Simulation summary

Task: estimate the a mean-field microkinetic model on optB88-vdW//rev-vdW-DF2 (worse than guessing on published processes) result for thermal ALD of Ru on Ru(0001) from Ru(dmpd)2, then O2, then H2 (doses: 10 Pa for 2 s then 100 Pa for 10 s then 100 Pa for 10 s, with 5 s purges, dmpd: 2,4-dimethylpentadienyl) (remark: this model missed its lab check; the model has no sink for the precursor's carbon, so any that stays limits growth; no sign that the precursor is stable).
Answer: T_max of the ALD window (temperature scan from 50 to 400 °C) 400 °C

Q: What does a mean-field microkinetic model on rev-vdW-DF2 (worse than guessing on published processes) give for HCOOH-based thermal ALD of rhodium on Rh(211) from the acetylacetonate precursor Rh(C2H4)2(acac) (doses: 10 Pa for 2 s then 100 Pa for 10 s, with 5 s purges, acac: acetylacetonate) (remark: this model missed its lab check; every site acts as a step edge in the model; the model has no sink for the precursor's carbon, so any that stays limits growth; no sign that the precursor is stable; the precursor may go on decomposing, so the real window may end far lower; the film may be impure)?
A: The T_max of the ALD window (temperature scan from 50 to 400 °C) is 400 °C.

Task: estimate the a mean-field microkinetic model on optB88-vdW//rev-vdW-DF2 (worse than guessing on published processes) result for the IrH(CO)4/H2O thermal ALD process for Ir on Ir(111) (doses: 10 Pa for 2 s then 100 Pa for 10 s, with 5 s purges) (remark: this model missed its lab check; the model has no sink for the precursor's carbon, so any that stays limits growth; no sign that the precursor is stable).
Answer: T_max of the ALD window (temperature scan from 50 to 400 °C) 50 °C